First-principles data

ZrSn2PtTe8 (C2/m) by r2SCAN meta-GGA → E_f -0.38 eV/atom
Ag2S (Cmce) by rev-vdW-DF2 (remark: doubtful: it includes the strain energy of another functional's geometry) → E_f -0.06 eV/atom; vs experiment: Ag2S (α): formation enthalpy = -32.59 kJ/mol (298.15 K)
Ir2CoAl (P3m1) by PET-OMat-S (machine-learned potential) → E_f -0.19 eV/atom
Mo2S3Se (P-6m2) by MACE-MPA-0+D3(BJ) (machine-learned potential) → E_f -0.91 eV/atom
Na2GaAlO4 (P-3m1) by DFT-LDA → E_f -2.13 eV/atom
scheelite-type HfSiO4 (I41/a) by MACE-MPA-0 (machine-learned potential) → E_f -3.28 eV/atom; vs experiment: HfSiO4 (hafnon (zircon structure), I41/amd): formation enthalpy = -2050.6 kJ/mol (298 K, drop solution calorimetry)
WCrO6 (P4212) by GGA-PBEsol → E_f -1.80 eV/atom
cadmium iron oxide (I41/amd) by MS2 (remark: doubtful: it includes the strain energy of another functional's geometry) → E_f -1.48 eV/atom; vs experiment: CdFe2O4 (Fd-3m): formation enthalpy = -1069.8 kJ/mol
ZnCd2 (I4/mcm) by PET-OMAD-S (machine-learned potential) → E_f 0.02 eV/atom
PdFeZn2 (P4/mmm) by SevenNet-0 (machine-learned potential) (remark: doubtful: it relaxed to a cell whose proportions differ from the given one's by over 8%) → E_f -0.19 eV/atom
strontium yttrium niobate (P4/mmm) by SevenNet-l3i5 (machine-learned potential) → E_f -2.88 eV/atom
RbCuCrN2 (P-4m2) by GGA-PBEsol (remark: doubtful) → E_f -0.03 eV/atom
In2AsSb (P3m1) by PET-MAD-S 1.6 (machine-learned potential) → E_f -0.27 eV/atom
Eu2HgIn (Fm-3m) by GGA-PBE → E_f -0.53 eV/atom
AuGa3 (Amm2) by PET-OMAD-S (machine-learned potential) (remark: doubtful: it relaxed to a cell whose proportions differ from the given one's by over 8%) → E_f -0.06 eV/atom
TaSiGe2 (P-4m2) by PET-OMat-S (machine-learned potential) → E_f 0.64 eV/atom